{"compound": "Al2 Fe2 Y1", "space_group": "I4/mmm", "system": "no spin", "method": "LDA", "near-Fermi-level density of states (DOS, window half-width ≈ 0.4 eV) [states/eV per atom]": 1.141}
{"compound": "ordered TiSe1.75Te0.25", "space_group": "P3m1", "method": "optB88-vdW", "near-Fermi-level density of states (DOS, window half-width ≈ 0.4 eV) [states/eV per atom]": 0.414}
{"compound": "C7 Ge8 Si1", "space_group": "P3m1", "system": "+1.6% biaxial strain in the (0001) plane", "method": "rev-vdW-DF2", "near-Fermi-level density of states (DOS, window half-width ≈ 0.4 eV) [states/eV per atom]": 0.248, "energy difference ΔE with respect to the unstrained lattice [meV per atom]": 5.130, "avg. in-plane stress (+ = tension) [GPa]": 3.709}
{"compound": "Co1 Cu1 Ru1 Ti3", "space_group": "I4/mmm", "system": "I4/mmm order with 100% unlike pairs", "method": "PBEsol", "near-Fermi-level density of states (DOS, window half-width ≈ 0.4 eV) [states/eV per atom]": 0.941, "DOS spin polarization near EF [%]": 9.26, "highest spin moment of any atom [Bohr magnetons]": 0.582, "energy per atom referenced to the P4mm atomic arrangement [meV per atom]": 9.795}
{"compound": "Ga1 Hg1 Ir2", "space_group": "Fm-3m", "method": "PBEsol", "remark": "doubtful", "near-Fermi-level density of states (DOS, window half-width ≈ 0.4 eV) [states/eV per atom]": 0.433}
{"compound": "In4Al2N5As", "space_group": "P3m1", "system": "on the lattice of In4Ga2N5As", "method": "rev-vdW-DF2", "near-Fermi-level density of states (DOS, window half-width ≈ 0.4 eV) [states/eV per atom]": 0.203}
{"compound": "Cu2 Fe1 O8 Ru1", "space_group": "I-4", "method": "r2SCAN", "near-Fermi-level density of states (DOS, window half-width ≈ 0.4 eV) [states/eV per atom]": 0.323, "DOS spin polarization near EF [%]": 40.55, "highest spin moment of any atom [Bohr magnetons]": 1.584}
{"compound": "C1 In4 S1 Se1", "space_group": "Imma", "method": "r2SCAN", "near-Fermi-level density of states (DOS, window half-width ≈ 0.4 eV) [states/eV per atom]": 0.279}
{"compound": "As3 Bi3 Nb4 Ta2", "space_group": "Cm", "system": "-1.5% biaxial strain in the (100) plane", "method": "PBEsol", "near-Fermi-level density of states (DOS, window half-width ≈ 0.4 eV) [states/eV per atom]": 0.409, "energy difference ΔE with respect to the unstrained lattice [meV per atom]": 7.030, "avg. in-plane stress (+ = tension) [GPa]": -3.735}
{"compound": "UPdSb2", "space_group": "P4/nmm", "system": "+2% biaxial strain in the (001) plane", "method": "PBEsol", "near-Fermi-level density of states (DOS, window half-width ≈ 0.4 eV) [states/eV per atom]": 1.821, "highest spin moment of any atom [Bohr magnetons]": 1.851, "energy difference ΔE with respect to the unstrained lattice [meV per atom]": 7.840, "avg. in-plane stress (+ = tension) [GPa]": 2.734}
{"compound": "Ag1 Ni1 Pt4", "space_group": "P4/mmm", "system": "no spin", "method": "LDA", "near-Fermi-level density of states (DOS, window half-width ≈ 0.4 eV) [states/eV per atom]": 1.315}
{"compound": "In4BiAs2", "space_group": "P1", "system": "on the lattice of Sn4BiAs2", "method": "rev-vdW-DF2", "near-Fermi-level density of states (DOS, window half-width ≈ 0.4 eV) [states/eV per atom]": 0.383}
{"compound": "CaVS3", "space_group": "Pnma", "method": "r2SCAN+rVV10", "near-Fermi-level density of states (DOS, window half-width ≈ 0.4 eV) [states/eV per atom]": 0.448, "DOS spin polarization near EF [%]": 96.17, "highest spin moment of any atom [Bohr magnetons]": 1.318}
{"compound": "Al3 In4 N2 Sb5", "space_group": "R3m", "method": "PBEsol", "near-Fermi-level density of states (DOS, window half-width ≈ 0.4 eV) [states/eV per atom]": 0.156}
{"compound": "S2 Sc1 Sr1", "space_group": "Imma", "system": "C2/m order", "method": "HISS", "near-Fermi-level density of states (DOS, window half-width ≈ 0.4 eV) [states/eV per atom]": 0.320}
{"compound": "Ge2 La1 Pd1 Pt1", "space_group": "C2", "method": "r2SCAN+SOC", "near-Fermi-level density of states (DOS, window half-width ≈ 0.4 eV) [states/eV per atom]": 0.492}